Calculated properties

## high-temperature clinoenstatite (MgSiO3) [C2/c, No. 15]
a photodiode's simulation (drift-diffusion, with HSE06's gap and AMSET on r²SCAN's bands) results
bandwidth-efficiency product (BEP): 0.00 GHz
quantum efficiency under 193 nm illumination: 0.00 %

## Cd2MgSe3 [Imm2, No. 44]
a photodiode's simulation (drift-diffusion, with HSE06's gap and carriers and r²SCAN+rVV10's spectrum) results
bandwidth-efficiency product (BEP): 0.00 GHz
quantum efficiency under 850 nm illumination: 0.00 %

## 1T-ZrSe2
a photodiode's simulation (drift-diffusion, with HSE06's gap and AMSET on r²SCAN's bands) results
bandwidth-efficiency product (BEP): 0.00 GHz
quantum efficiency under 780 nm illumination: 0.00 %

## ZnCd4Se5 [R3m, No. 160]
a photodiode's simulation (drift-diffusion, with HSE06's gap and carriers and r²SCAN's spectrum) results
bandwidth-efficiency product (BEP): 0.00 GHz
quantum efficiency under 850 nm illumination: 0.00 %

## chalcopyrite MgSiAs2 [I-42d, No. 122]
a photodiode's simulation (drift-diffusion, with HSE06's gap and carriers and r²SCAN's spectrum) results
bandwidth-efficiency product (BEP): 0.00 GHz
quantum efficiency under 940 nm illumination: 0.00 %

## Sb4Se3S3 [P21/m]
a photodiode's simulation (drift-diffusion, with HSE06's gap and carriers and r²SCAN+rVV10's spectrum) results
bandwidth-efficiency product (BEP): 0.00 GHz
quantum efficiency under 940 nm illumination: 0.00 %

## SrGa2Br6 [R3]
a photodiode's simulation (drift-diffusion, with HSE06's gap and AMSET on r²SCAN's bands) results
bandwidth-efficiency product (BEP): 0.00 GHz
quantum efficiency under 355 nm illumination: 0.00 %

## Ba2S3 [I41md]
a photodiode's simulation (drift-diffusion, with HSE06's gap and carriers and r²SCAN+rVV10's spectrum) results
bandwidth-efficiency product (BEP): 0.00 GHz

## CdSbS2Cl [Pnma, No. 62]
a photodiode's simulation (drift-diffusion, with HSE06's gap and carriers and r²SCAN+rVV10's spectrum) results
bandwidth-efficiency product (BEP): 0.00 GHz

## MoTeSe [P63mc]
a photodiode's simulation (drift-diffusion, with HSE06's gap and carriers and r²SCAN+rVV10's spectrum) results
bandwidth-efficiency product (BEP): 0.00 GHz
quantum efficiency under 850 nm illumination: 0.00 %

## BeZn3O4 [I-42m, No. 121]
a photodiode's simulation (drift-diffusion, with HSE06's gap and carriers and r²SCAN's spectrum) results
bandwidth-efficiency product (BEP): 0.00 GHz
quantum efficiency under 980 nm illumination: 0.00 %

## α-B2O3 [P3121, No. 152]
a photodiode's simulation (drift-diffusion, with HSE06's gap and AMSET on r²SCAN's bands) results
bandwidth-efficiency product (BEP): 0.00 GHz
quantum efficiency under 248 nm illumination: 0.00 %